First-principles data

According to scalar-relativistic MP2, a two-atom system of uncharged Zr and Hg in free space (lowest state found, referenced to the free atoms) (remark: not checked against measurements) has an interaction energy (0.35 Å apart) of 10769.9 eV, an interaction energy (1 Å apart) of 269.1 eV, an interaction energy (1.1 Å apart) of 172.0 eV, an interaction energy (1.2 Å apart) of 112.2 eV, an interaction energy (1.3 Å apart) of 74.40 eV and an interaction energy (1.4 Å apart) of 49.96 eV. According to scalar-relativistic ωB97M-V, a two-atom system of uncharged B and Cl in free space (lowest state found, referenced to the free atoms) (remark: not checked against measurements) has an interaction energy (0.7 Å apart) of 102.1 eV, an interaction energy (0.8 Å apart) of 64.36 eV, an interaction energy (0.9 Å apart) of 37.88 eV, an interaction energy (1 Å apart) of 20.48 eV, an interaction energy (1.1 Å apart) of 9.530 eV and an interaction energy (1.2 Å apart) of 2.828 eV. At the scalar-relativistic CCSD(T) level, a two-atom system of uncharged Si and Mn in free space (lowest state found, referenced to the free atoms) (remark: not checked against measurements) shows an interaction energy (0.45 Å apart) of 978.1 eV, an interaction energy (0.5 Å apart) of 725.4 eV, an interaction energy (0.6 Å apart) of 426.7 eV, an interaction energy (0.7 Å apart) of 266.5 eV, an interaction energy (0.8 Å apart) of 164.5 eV and an interaction energy (0.9 Å apart) of 99.53 eV. At the scalar-relativistic r2SCAN level, a two-atom system of uncharged B and Mg in free space (lowest state found, referenced to the free atoms) (remark: not checked against measurements) shows an interaction energy (0.3 Å apart) of 690.4 eV, an interaction energy (0.35 Å apart) of 495.8 eV, an interaction energy (0.4 Å apart) of 360.0 eV, an interaction energy (0.45 Å apart) of 264.2 eV, an interaction energy (0.5 Å apart) of 196.3 eV and an interaction energy (0.6 Å apart) of 113.2 eV. According to scalar-relativistic Hartree-Fock, a two-atom system of uncharged Nb and Mo in free space (lowest state found, referenced to the free atoms) (remark: not checked against measurements) has an interaction energy (1.3 Å apart) of 41.45 eV, an interaction energy (1.4 Å apart) of 25.17 eV, an interaction energy (1.5 Å apart) of 15.51 eV, an interaction energy (1.6 Å apart) of 9.926 eV, an interaction energy (1.8 Å apart) of 4.528 eV and an interaction energy (2 Å apart) of 2.408 eV. According to scalar-relativistic PBE0, a two-atom system of uncharged Mg and Zr in free space (lowest state found, referenced to the free atoms) (remark: not checked against measurements) has an interaction energy (1.1 Å apart) of 66.56 eV, an interaction energy (1.2 Å apart) of 45.32 eV, an interaction energy (1.3 Å apart) of 30.95 eV, an interaction energy (1.4 Å apart) of 21.38 eV, an interaction energy (1.5 Å apart) of 14.98 eV and an interaction energy (1.6 Å apart) of 10.54 eV. At the scalar-relativistic Hartree-Fock level, a two-atom system of uncharged Ge and Zr in free space (lowest state found, referenced to the free atoms) (remark: not checked against measurements) shows an interaction energy (0.3 Å apart) of 8181.0 eV, an interaction energy (0.35 Å apart) of 5529.6 eV, an interaction energy (0.4 Å apart) of 3828.7 eV, an interaction energy (0.45 Å apart) of 2736.4 eV, an interaction energy (0.5 Å apart) of 2024.7 eV and an interaction energy (0.6 Å apart) of 1097.2 eV. According to scalar-relativistic Hartree-Fock, a two-atom system of uncharged Si and Nb in free space (lowest state found, referenced to the free atoms) (remark: not checked against measurements) has an interaction energy (0.5 Å apart) of 1125.8 eV, an interaction energy (0.6 Å apart) of 634.9 eV, an interaction energy (0.7 Å apart) of 391.5 eV, an interaction energy (0.8 Å apart) of 256.4 eV, an interaction energy (0.9 Å apart) of 170.8 eV and an interaction energy (1 Å apart) of 112.4 eV. According to scalar-relativistic PBE0, a two-atom system of uncharged Na and Ir in free space (lowest state found, referenced to the free atoms) (remark: not checked against measurements) has an interaction energy (0.25 Å apart) of 8063.4 eV, an interaction energy (0.3 Å apart) of 5139.5 eV, an interaction energy (0.35 Å apart) of 3438.7 eV, an interaction energy (0.4 Å apart) of 2395.8 eV, an interaction energy (0.45 Å apart) of 1714.8 eV and an interaction energy (0.5 Å apart) of 1245.2 eV. According to scalar-relativistic PBE0, a two-atom system of uncharged Na and Se in free space (lowest state found, referenced to the free atoms) (remark: not checked against measurements) has an interaction energy (0.5 Å apart) of 762.3 eV, an interaction energy (0.6 Å apart) of 447.8 eV, an interaction energy (0.7 Å apart) of 264.4 eV, an interaction energy (0.8 Å apart) of 156.5 eV, an interaction energy (0.9 Å apart) of 95.39 eV and an interaction energy (1 Å apart) of 60.33 eV. According to scalar-relativistic ωB97M-V, an isolated pair of neutral Al and Ir atoms (lowest electronic state found, relative to the separate atoms) (remark: not checked against measurements; lacks spin-orbit coupling, which matters here) has an interaction energy (1.5 Å apart) of 8.874 eV, an interaction energy (1.6 Å apart) of 4.284 eV, an interaction energy (1.8 Å apart) of -0.843 eV and an interaction energy (2 Å apart) of -2.810 eV. According to scalar-relativistic PBE0, a two-atom system of uncharged Ne and Mg in free space (lowest state found, referenced to the free atoms) (remark: not checked against measurements) has an interaction energy (0.1 Å apart) of 9080.4 eV, an interaction energy (0.125 Å apart) of 6377.2 eV, an interaction energy (0.15 Å apart) of 4717.7 eV, an interaction energy (0.2 Å apart) of 2850.2 eV, an interaction energy (0.25 Å apart) of 1839.6 eV and an interaction energy (0.3 Å apart) of 1225.2 eV. At the scalar-relativistic MP2 level, an isolated pair of neutral He and Rh atoms (lowest electronic state found, relative to the separate atoms) (remark: not checked against measurements) shows an interaction energy (0.3 Å apart) of 799.0 eV, an interaction energy (0.35 Å apart) of 557.0 eV, an interaction energy (0.4 Å apart) of 393.1 eV, an interaction energy (0.45 Å apart) of 281.2 eV, an interaction energy (0.5 Å apart) of 204.1 eV and an interaction energy (0.6 Å apart) of 112.5 eV. According to scalar-relativistic CCSD(T), a two-atom system of uncharged F and In in free space (lowest state found, referenced to the free atoms) (remark: not checked against measurements) has an interaction energy (1.1 Å apart) of 42.87 eV, an interaction energy (1.2 Å apart) of 23.91 eV, an interaction energy (1.3 Å apart) of 11.87 eV, an interaction energy (1.4 Å apart) of 4.410 eV, an interaction energy (1.5 Å apart) of -0.125 eV and an interaction energy (1.6 Å apart) of -2.811 eV. At the scalar-relativistic MP2 level, a two-atom system of uncharged Ne and Ta in free space (lowest state found, referenced to the free atoms) (remark: not checked against measurements) shows an interaction energy (0.25 Å apart) of 6975.1 eV, an interaction energy (0.3 Å apart) of 4486.7 eV, an interaction energy (0.35 Å apart) of 2970.4 eV, an interaction energy (0.4 Å apart) of 2044.6 eV, an interaction energy (0.45 Å apart) of 1454.3 eV and an interaction energy (0.5 Å apart) of 1056.6 eV. At the scalar-relativistic ωB97M-V level, an isolated pair of neutral Ar and Mo atoms (lowest electronic state found, relative to the separate atoms) (remark: not checked against measurements) shows an interaction energy (3.25 Å apart) of 0.103 eV and an interaction energy (3.5 Å apart) of 0.064 eV. According to scalar-relativistic CCSD(T), a two-atom system of uncharged Ca and Cd in free space (lowest state found, referenced to the free atoms) (remark: not checked against measurements) has an interaction energy (2.2 Å apart) of 3.333 eV, an interaction energy (2.4 Å apart) of 1.920 eV, an interaction energy (2.6 Å apart) of 1.071 eV, an interaction energy (2.8 Å apart) of 0.568 eV, an interaction energy (3 Å apart) of 0.278 eV and an interaction energy (3.25 Å apart) of 0.090 eV. According to scalar-relativistic r2SCAN, a two-atom system of uncharged C and Te in free space (lowest state found, referenced to the free atoms) (remark: not checked against measurements) has an interaction energy (1 Å apart) of 60.21 eV, an interaction energy (1.1 Å apart) of 37.27 eV, an interaction energy (1.2 Å apart) of 21.49 eV, an interaction energy (1.3 Å apart) of 10.99 eV, an interaction energy (1.4 Å apart) of 4.197 eV and an interaction energy (1.5 Å apart) of -0.046 eV. At the scalar-relativistic Hartree-Fock level, an isolated pair of neutral Be and Fe atoms (lowest electronic state found, relative to the separate atoms) (remark: not checked against measurements) shows an interaction energy (0.8 Å apart) of 50.08 eV, an interaction energy (0.9 Å apart) of 31.70 eV, an interaction energy (1 Å apart) of 21.28 eV, an interaction energy (1.1 Å apart) of 15.04 eV, an interaction energy (1.2 Å apart) of 11.00 eV and an interaction energy (1.3 Å apart) of 8.027 eV. At the scalar-relativistic Hartree-Fock level, a two-atom system of uncharged Sb and Pb in free space (lowest state found, referenced to the free atoms) (remark: not checked against measurements) shows an interaction energy (0.4 Å apart) of 9006.0 eV, an interaction energy (0.45 Å apart) of 6331.0 eV, an interaction energy (0.5 Å apart) of 4611.9 eV, an interaction energy (0.6 Å apart) of 2612.6 eV, an interaction energy (0.7 Å apart) of 1528.1 eV and an interaction energy (0.8 Å apart) of 928.2 eV. According to scalar-relativistic CCSD(T), a two-atom system of uncharged S and Rb in free space (lowest state found, referenced to the free atoms) (remark: not checked against measurements) has an interaction energy (1.1 Å apart) of 82.28 eV, an interaction energy (1.2 Å apart) of 54.25 eV, an interaction energy (1.3 Å apart) of 35.95 eV, an interaction energy (1.4 Å apart) of 24.11 eV, an interaction energy (1.5 Å apart) of 16.48 eV and an interaction energy (1.6 Å apart) of 11.43 eV. According to scalar-relativistic ωB97M-V, a two-atom system of uncharged V and La in free space (lowest state found, referenced to the free atoms) (remark: not checked against measurements) has an interaction energy (0.7 Å apart) of 625.4 eV, an interaction energy (0.8 Å apart) of 389.8 eV, an interaction energy (0.9 Å apart) of 244.2 eV, an interaction energy (1 Å apart) of 150.8 eV, an interaction energy (1.1 Å apart) of 95.45 eV and an interaction energy (1.2 Å apart) of 61.36 eV. At the scalar-relativistic Hartree-Fock level, a two-atom system of uncharged Mg and La in free space (lowest state found, referenced to the free atoms) (remark: not checked against measurements) shows an interaction energy (2 Å apart) of 5.712 eV, an interaction energy (2.2 Å apart) of 3.283 eV, an interaction energy (2.4 Å apart) of 1.790 eV, an interaction energy (2.6 Å apart) of 0.881 eV and an interaction energy (2.8 Å apart) of 0.378 eV. According to scalar-relativistic MP2, a two-atom system of uncharged N and Si in free space (lowest state found, referenced to the free atoms) (remark: not checked against measurements) has an interaction energy (0.4 Å apart) of 506.5 eV, an interaction energy (0.45 Å apart) of 365.9 eV, an interaction energy (0.5 Å apart) of 270.7 eV, an interaction energy (0.6 Å apart) of 158.3 eV, an interaction energy (0.7 Å apart) of 99.63 eV and an interaction energy (0.8 Å apart) of 64.56 eV. According to scalar-relativistic LDA, a two-atom system of uncharged Mn and In in free space (lowest state found, referenced to the free atoms) (remark: not checked against measurements) has an interaction energy (1.3 Å apart) of 41.76 eV, an interaction energy (1.4 Å apart) of 27.20 eV, an interaction energy (1.5 Å apart) of 17.39 eV, an interaction energy (1.6 Å apart) of 10.73 eV, an interaction energy (1.8 Å apart) of 3.504 eV and an interaction energy (2 Å apart) of 0.465 eV. According to scalar-relativistic PBE0, an isolated pair of neutral Ga and Xe atoms (lowest electronic state found, relative to the separate atoms) (remark: not checked against measurements) has an interaction energy (2.2 Å apart) of 2.638 eV, an interaction energy (2.4 Å apart) of 1.328 eV, an interaction energy (2.6 Å apart) of 0.640 eV, an interaction energy (2.8 Å apart) of 0.282 eV, an interaction energy (3 Å apart) of 0.103 eV and an interaction energy (3.25 Å apart) of 0.005 eV. According to scalar-relativistic CCSD(T), an isolated pair of neutral Ar and Y atoms (lowest electronic state found, relative to the separate atoms) (remark: not checked against measurements) has an interaction energy (2.4 Å apart) of 1.049 eV, an interaction energy (2.6 Å apart) of 0.577 eV, an interaction energy (2.8 Å apart) of 0.349 eV, an interaction energy (3 Å apart) of 0.227 eV, an interaction energy (3.25 Å apart) of 0.137 eV and an interaction energy (3.5 Å apart) of 0.079 eV. At the scalar-relativistic PBE0 level, a two-atom system of uncharged S and Sc in free space (lowest state found, referenced to the free atoms) (remark: not checked against measurements) shows an interaction energy (1.6 Å apart) of 1.508 eV, an interaction energy (1.8 Å apart) of -3.115 eV and an interaction energy (2 Å apart) of -4.783 eV. According to scalar-relativistic CCSD(T), a two-atom system of uncharged Mn and Bi in free space (lowest state found, referenced to the free atoms) (remark: not checked against measurements) has an interaction energy (0.45 Å apart) of 3642.1 eV, an interaction energy (0.5 Å apart) of 2646.6 eV, an interaction energy (0.6 Å apart) of 1437.0 eV, an interaction energy (0.7 Å apart) of 813.0 eV, an interaction energy (0.8 Å apart) of 487.5 eV and an interaction energy (0.9 Å apart) of 307.3 eV. At the scalar-relativistic r2SCAN level, a two-atom system of uncharged Mg and Kr in free space (lowest state found, referenced to the free atoms) (remark: not checked against measurements) shows an interaction energy (1.1 Å apart) of 62.50 eV, an interaction energy (1.2 Å apart) of 44.68 eV, an interaction energy (1.3 Å apart) of 31.81 eV, an interaction energy (1.4 Å apart) of 22.53 eV, an interaction energy (1.5 Å apart) of 15.92 eV and an interaction energy (1.6 Å apart) of 11.28 eV. According to scalar-relativistic PBE0, a two-atom system of uncharged Pd and Pt in free space (lowest state found, referenced to the free atoms) (remark: not checked against measurements; lacks spin-orbit coupling, which matters here) has an interaction energy (1.1 Å apart) of 165.2 eV, an interaction energy (1.2 Å apart) of 105.0 eV, an interaction energy (1.3 Å apart) of 66.54 eV, an interaction energy (1.4 Å apart) of 41.84 eV, an interaction energy (1.5 Å apart) of 25.73 eV and an interaction energy (1.6 Å apart) of 15.36 eV. At the scalar-relativistic CCSD(T) level, a two-atom system of uncharged Sr and Y in free space (lowest state found, referenced to the free atoms) (remark: not checked against measurements; less sure, as one determinant describes the pair poorly) shows an interaction energy (2 Å apart) of 6.542 eV, an interaction energy (2.2 Å apart) of 3.742 eV, an interaction energy (2.4 Å apart) of 2.303 eV, an interaction energy (2.6 Å apart) of 1.330 eV and an interaction energy (2.8 Å apart) of 0.684 eV.